compound	space group	method	result
Ir3 Mn1 Np2	#166	r2SCAN	magnitude of e²qQ/h at the Ir site 455 MHz; highest Ir NQR frequency 236 MHz
ZrIrSi	P-62m	r2SCAN	magnitude of e²qQ/h at the Ir site 105 MHz; highest Ir NQR frequency 53.3 MHz
Pt4 Sc1 Ta1	#12	r2SCAN	magnitude of e²qQ/h at the Ta site 511 MHz; highest Ta NQR frequency 109 MHz
Au1 Ga1 Pd1	#189	r2SCAN	magnitude of e²qQ/h at the Au site 133 MHz; highest Au NQR frequency 69.1 MHz
Al3 Au4 Cu1	#139	r2SCAN	magnitude of e²qQ/h at the Au site 77.5 MHz; highest Au NQR frequency 43.5 MHz
MnPt5Ge	P4/mmm	r2SCAN	magnitude of e²qQ/h at the Ge site 3.10 MHz; highest Ge NQR frequency 0.516 MHz
Au1 Cu3 Ge4 La2	#115	r2SCAN	magnitude of e²qQ/h at the Au site 79.9 MHz; highest Au NQR frequency 40.0 MHz
CuOsF7	Imma	r²SCAN+U	magnitude of e²qQ/h at the Os site 469 MHz; highest Os NQR frequency 236 MHz
Au1 Ni2 Pt6	#12	r2SCAN	magnitude of e²qQ/h at the Au site 144 MHz; highest Au NQR frequency 79.7 MHz
MnCu3Au2	Fddd	r2SCAN	magnitude of e²qQ/h at the Au site 33.2 MHz; highest Au NQR frequency 16.8 MHz
Au1 In2 Ni1	#164	r2SCAN	magnitude of e²qQ/h at the Au site 504 MHz; highest Au NQR frequency 252 MHz
Au1 Cu1 Ge2 Y2	#156	r2SCAN	magnitude of e²qQ/h at the Au site 382 MHz; highest Au NQR frequency 191 MHz
Br6 Cs1 Hg1 U1	#163	r²SCAN+U	magnitude of e²qQ/h at the Hg site 20.4 MHz; highest Hg NQR frequency 10.2 MHz
Fr3LiIrO4	C2/c	r2SCAN	magnitude of e²qQ/h at the Ir site 1007 MHz; highest Ir NQR frequency 505 MHz
PdIrTe3	Cmc21	r2SCAN	magnitude of e²qQ/h at the Ir site 112 MHz; highest Ir NQR frequency 62.1 MHz
HfAuZn	P63/mmc	r2SCAN	magnitude of e²qQ/h at the Au site 145 MHz; highest Au NQR frequency 72.3 MHz
Ir1 K2 O6 Rb3	#12	r2SCAN	magnitude of e²qQ/h at the Ir site 203 MHz; highest Ir NQR frequency 102 MHz
SrOs2O8	C2/m	r²SCAN+rVV10	magnitude of e²qQ/h at the Os site 214 MHz; highest Os NQR frequency 107 MHz
Ir1 Li1 Na2 O4	#10	r2SCAN	magnitude of e²qQ/h at the Ir site 277 MHz; highest Ir NQR frequency 144 MHz
Ca8In2Ge	C2/m	r2SCAN	magnitude of e²qQ/h at the Ge site 21.5 MHz; highest Ge NQR frequency 3.58 MHz
Bi1 Ir1 O4	#15	r2SCAN	magnitude of e²qQ/h at the Ir site 331 MHz; highest Ir NQR frequency 174 MHz
Au1 Pd1 V3	#107	r2SCAN	magnitude of e²qQ/h at the Au site 162 MHz; highest Au NQR frequency 81.2 MHz
Rb2Hg2CdSe4	C2/m	r²SCAN+rVV10	magnitude of e²qQ/h at the Hg site 211 MHz; highest Hg NQR frequency 111 MHz
Au2 Rh1 Y1	#123	r2SCAN	magnitude of e²qQ/h at the Au site 167 MHz; highest Au NQR frequency 95.8 MHz
Au1 Bi2 Cs3 K2	#166	r²SCAN+rVV10	magnitude of e²qQ/h at the Au site 609 MHz; highest Au NQR frequency 304 MHz
Ir2 La1 N1 Si2	#139	r2SCAN	magnitude of e²qQ/h at the Ir site 83.2 MHz; highest Ir NQR frequency 41.6 MHz
Hf2 In1 Ir1	#123	r2SCAN	magnitude of e²qQ/h at the Ir site 440 MHz; highest Ir NQR frequency 220 MHz
Ca3OsN3	P63/m	r2SCAN	magnitude of e²qQ/h at the Os site 700 MHz; highest Os NQR frequency 350 MHz
Au1 Sc1	#63	r2SCAN	magnitude of e²qQ/h at the Au site 348 MHz; highest Au NQR frequency 174 MHz
CaAu2Ga6	P4/mmm	r2SCAN	magnitude of e²qQ/h at the Au site 319 MHz; highest Au NQR frequency 160 MHz
Al1 Cl6 Ir1	#5	r²SCAN+rVV10	magnitude of e²qQ/h at the Ir site 6.75 MHz; highest Ir NQR frequency 3.72 MHz
Hf1 Ir1 Pt2	#123	r2SCAN	magnitude of e²qQ/h at the Ir site 104 MHz; highest Ir NQR frequency 51.9 MHz; main component Vzz of the EFG tensor at Pt 5.20 ×10²¹ V/m²; Pt quadrupolar asymmetry parameter ηQ 0.56